Calculated properties

* ZrCo$_2$GaAl$_4$ intermetallic in I4/mmm: DFT-r2SCAN (remark: the magnetic order is undecided) net spin moment 0.06 Bohr magnetons per atom
* As2CsNiTa in I-4m2: r²SCAN+rVV10 net spin moment 0.00 Bohr magnetons per atom
* Fe$_3$Al$_2$ intermetallic in Pmmm: DFT-r2SCAN net spin moment 1.33 Bohr magnetons per atom
* RaCO3 in Pmmn: r²SCAN+rVV10 net spin moment 0.00 Bohr magnetons per atom
* Ta in Im-3m: r²SCAN+rVV10 net spin moment 0.00 Bohr magnetons per atom
* cesium copper magnesium telluride (CsCuMgTe$_2$) in I-4m2: r²SCAN+rVV10 net spin moment 0.00 Bohr magnetons per atom
* cesium dysprosium magnesium selenide (CsDyMgSe$_3$) in Cmcm: DFT-r2SCAN (remark: 4f moments left out) net spin moment 0.00 Bohr magnetons per atom
* lutetium scandium aluminum boride (LuScAl$_{19}$B$_{42}$) in Pm: DFT-r2SCAN net spin moment 0.00 Bohr magnetons per atom
* Mg5Cd3Hf4O16 in C2: r²SCAN+rVV10 net spin moment 0.00 Bohr magnetons per atom
* Nb$_{12}$Si$_{11}$B in Amm2: DFT-r2SCAN net spin moment 0.00 Bohr magnetons per atom
* barium mercury telluride (Ba$_9$Hg$_2$Te$_9$) in P4/mmm: r²SCAN+rVV10 net spin moment 0.00 Bohr magnetons per atom
* titanium tin fluoride (TiSnF$_8$) in P2$_1$: r²SCAN+U+rVV10 net spin moment 0.00 Bohr magnetons per atom
* sodium thallium telluride (Na$_6$TlTe$_2$) in P3m1: r²SCAN+rVV10 net spin moment 0.00 Bohr magnetons per atom
* Ge$_5$Si in Cmc2$_1$: DFT-r2SCAN net spin moment 0.00 Bohr magnetons per atom
* magnesium selenide (Mg$_{35}$Se) in P-6m2: DFT-r2SCAN net spin moment 0.00 Bohr magnetons per atom
* TaW$_2$Pt intermetallic in P4/nmm: DFT-r2SCAN net spin moment 0.00 Bohr magnetons per atom